Calculated properties

Compound & Symmetry & Case & Functional & Remark & Result \\
\hline
amorphous SiO2 with 4.1 OH per nm² & - & surface O atom (bonded to Si, and to Si of the adsorbate; 0.5 Å below the adsorbate-free surface's top heavy atom; one of 3 alike) beside the adsorbed product of the step O-H* + (O)2SiCl2* → (O)3SiCl* + HCl (earlier: SiCl4 binds at O-H and loses Cl as HCl, then the grafted group loses Cl as HCl to another O-H), coverage 0.69 per nm² & r2SCAN on r2SCAN+rVV10 geometries & one small patch, and a learned potential made the glass; the surface is metastable, as it has a lower form; the product may have lower forms & ground-state q_Bader(O) -1.60 e; net Bader charge of the core-ionized oxygen atom, core-hole charge included -0.89 e \\
bare amorphous Al2O3 & - & surface O atom (bonded to 2 Al, and to Al of the adsorbate; 0.1 Å above the adsorbate-free surface's top heavy atom; one of 2 alike) beside reacted AlMe3 (split into C2H6Al (on Al and O) and CH3 (on Al)), coverage 0.90 per nm² & r2SCAN on r2SCAN+rVV10 geometries & one small patch, and a learned potential made the glass; other products may be lower & ground-state q_Bader(O) -1.67 e; net Bader charge of the core-ionized oxygen atom, core-hole charge included -0.94 e \\
monoclinic hafnium(IV) oxide & - & carbon–nitrogen defect pair (CO–NO), charge +1, on the O site with 3 Hf at 2.04 to 2.14 Å & r2SCAN & - & O Bader charge (one atom, 3.9 Å from the defect center) -1.30 e; O Bader charge (one atom, 4.3 Å from the defect center) -1.34 e \\
alpha-quartz germanium(IV) oxide & - & sulfur at the oxygen position (SO), charge 0, atom: O with 2 Ge at 1.75 Å, 3.0 Å from the defect & r2SCAN & - & O Bader charge q (ground state) -1.27 e; change in O Bader charge relative to the perfect crystal -0.01 e \\
H-covered Ru(0001) (θ = 1 ML, fcc sites) & - & O atom (in H2O2; bonded to H and O, and to Ru of the surface) of reacted O3 (split into H2O2 (with H2 from the slab, on Ru) and O (on Ru)), coverage 0.99 per nm² & r2SCAN on r2SCAN+rVV10 geometries & other products may be lower & ground-state q_Bader(O) -0.69 e; net Bader charge of the core-ionized oxygen atom, core-hole charge included -0.55 e; number of electrons gained by the adsorbate on core-hole formation from Bader analysis, which overestimates the charge transfer 0.68 \\
InGaZnO4 & P2/m & In on Zn's site, Ga and Zn ordered in rows, charge +1, atom: O with 2 Ga at 1.94 to 1.95 Å, 1 Zn at 2.07 Å and 1 In at 2.25 Å, 2.2 Å from the defect & r2SCAN & - & O Bader charge q (ground state) -1.30 e; change in O Bader charge relative to the perfect crystal 0.00 e \\
hafnium zirconate & Pc & gallium at the hafnium position (GaHf), polar orthorhombic phase, Hf and Zr in alternate (001) planes, charge -1, atom: O with 1 Ga at 2.10 Å, 2 Zr at 2.11 to 2.26 Å and 1 Hf at 2.29 Å, 2.1 Å from the defect & r2SCAN & - & O Bader charge q (ground state) -1.34 e; change in O Bader charge relative to the perfect crystal 0.01 e \\
hydroxylated (1̄11) surface of monoclinic ZrO₂ with 4.5 bridging OH groups per nm² & - & O atom (in C5H7O2; bonded to C, and to 2 Zr of the surface) of reacted acetylacetone (enol) (split into C5H7O2 (on Zr) and H (on O)), coverage 0.75 per nm² & r2SCAN on r2SCAN+rVV10 geometries & other products may be lower & ground-state q_Bader(O) -1.27 e; net Bader charge of the core-ionized oxygen atom, core-hole charge included -0.77 e; number of electrons gained by the adsorbate on core-hole formation from Bader analysis, which overestimates the charge transfer 0.19 \\
(0001)-oriented hexagonal La₂O₃ with a hydroxylated surface carrying 10.0 OH sites per nm² & - & surface O atom (bonded to H and 2 La, and to Hf of the adsorbate; donating an H bond to O; 0.1 Å above the adsorbate-free surface's top heavy atom; one of 2 alike) beside the adsorbed product of the step O-H* + HfCl4 → O-HfCl3* + HCl, coverage 0.83 per nm² & r2SCAN on r2SCAN+rVV10 geometries & one of several forms of this termination; the surface is metastable, as it has a lower form; the product may have lower forms & ground-state q_Bader(O) -1.35 e; initial-state ΔBE(O 1s) range across like atoms (max − min) 0.33 eV \\
lithium metaniobate & R3c & LiNbO3-type structure & r2SCAN & - & Bader charge of O (on the site beside 2 Nb and 2 Li) -1.25 e; Bader charge of Li (on the site beside 6 O) 0.91 e; Bader charge of Nb (on the site beside 6 O) 2.85 e \\
c-diindium trioxide & - & gallium–hydrogen defect pair (Ga_In–Hᵢ), charge +1, on the In site with 6 O at 2.13 to 2.23 Å & r2SCAN & - & O Bader charge (one atom, 1.0 Å from the defect center) -1.32 e; O Bader charge (one atom, 2.2 Å from the defect center) -1.29 e; In Bader charge (one atom, 2.3 Å from the defect center) 1.94 e; O Bader charge (one atom, 2.3 Å from the defect center) -1.29 e; O Bader charge (one atom, 2.4 Å from the defect center) -1.29 e; average Bader charge of 2 In atoms 2.4 Å from the defect center 1.94 e \\
wurtzite ZnO & P63mc & Ga on Zn's site, charge +1 & r2SCAN & - & average Bader charge of 4 O atoms 1.9 Å from the defect center -1.29 e; O Bader charge (one atom, 3.2 Å from the defect center) -1.27 e; average Bader charge of 6 Zn atoms 3.2 Å from the defect center 1.28 e; average Bader charge of 6 Zn atoms 3.3 Å from the defect center 1.28 e \\